{"compound": "gaseous Cr(CO)5", "system": "name: pentacarbonylchromium", "method": "binary-encounter-Bethe (BEB) theory on Hartree-Fock orbitals with an ωB97M-V threshold", "remark": "not checked against measurements; its ionization threshold is unsure; Hartree-Fock's electronic state may differ from DFT's", "8 eV total electron ionisation (EI) cross-section [Å²]": 0.00693, "10 eV total electron ionisation (EI) cross-section [Å²]": 0.282, "12 eV total electron ionisation (EI) cross-section [Å²]": 0.767, "15 eV total electron ionisation (EI) cross-section [Å²]": 1.42, "20 eV total electron ionisation (EI) cross-section [Å²]": 3.32, "30 eV total electron ionisation (EI) cross-section [Å²]": 8.27}
{"compound": "gaseous HfCl(OH)", "system": "name: chloro(hydroxo)hafnium", "method": "binary-encounter-Bethe (BEB) theory on Hartree-Fock orbitals with an ωB97M-V threshold", "remark": "not checked against measurements; Hartree-Fock's electronic state may differ from DFT's; the spin-orbit correction may lower a closed shell slightly too much", "8 eV total electron ionisation (EI) cross-section [Å²]": 0.101, "10 eV total electron ionisation (EI) cross-section [Å²]": 0.825, "12 eV total electron ionisation (EI) cross-section [Å²]": 1.45, "15 eV total electron ionisation (EI) cross-section [Å²]": 2.77, "20 eV total electron ionisation (EI) cross-section [Å²]": 5.03, "30 eV total electron ionisation (EI) cross-section [Å²]": 7.69}
{"compound": "gaseous In(SiH3)2", "system": "name: bis(silyl)indium", "method": "binary-encounter-Bethe (BEB) theory on Hartree-Fock orbitals with an ωB97M-V threshold", "remark": "not checked against measurements", "8 eV total electron ionisation (EI) cross-section [Å²]": 0.291, "10 eV total electron ionisation (EI) cross-section [Å²]": 0.988, "12 eV total electron ionisation (EI) cross-section [Å²]": 1.85, "15 eV total electron ionisation (EI) cross-section [Å²]": 3.83, "20 eV total electron ionisation (EI) cross-section [Å²]": 7.10, "30 eV total electron ionisation (EI) cross-section [Å²]": 11.1}
{"compound": "gaseous Mo(CO)2(N2)", "system": "name: dicarbonyl(dinitrogen)molybdenum", "method": "binary-encounter-Bethe (BEB) theory on Hartree-Fock orbitals with an ωB97M-V threshold", "remark": "not checked against measurements; Hartree-Fock's electronic state may differ from DFT's", "8 eV total electron ionisation (EI) cross-section [Å²]": 0.0896, "10 eV total electron ionisation (EI) cross-section [Å²]": 1.10, "12 eV total electron ionisation (EI) cross-section [Å²]": 2.11, "15 eV total electron ionisation (EI) cross-section [Å²]": 3.35, "20 eV total electron ionisation (EI) cross-section [Å²]": 5.74, "30 eV total electron ionisation (EI) cross-section [Å²]": 9.84}